DFT results

According to r²SCAN, Ti₃SiC [Cmcm] has a shear modulus of 114 GPa and a Young's modulus of 281 GPa.
According to r²SCAN, PbGe2O6 [P-31m] has a bulk modulus of 189 GPa.
According to r²SCAN, Ta₄PtC₃ [P6₃/mmc] has a density of 15.66 g/cm³, an energy above competing phases of 40 meV/atom, a cohesive energy of 8.20 eV/atom and a states at Fermi level of 0.31 per eV per atom.
According to the study of doping limits (r2SCAN, against HSE06's band edges), SrCa(O₂)₂ [P2₁/c] has a p-type doping limit above the valence-band top of -0.23 eV and a n-type doping limit below the conduction-band bottom of 3.00 eV.
At the r²SCAN level, the (0001) face of Ta₉In₃N₄ [P6₃/mcm] shows a surface energy of 0.77 J/m².
According to GGA-PBEsol, interstitial H in Ta2NbB6 [P6/mmm] has a binding energy of one added H atom of -2.26 eV, a volume that one added H atom takes up of 2.8 Å³ and a change of the cell's net moment with one H atom added of 0.00 μB.
According to r²SCAN, the (010) face of NbSi [Cmcm] has a work function of 4.56 eV.
At the r²SCAN level, the (100) surface of BiTa29N50 [Amm2] (remark: may be polar) shows a surface energy of 1.64 J/m².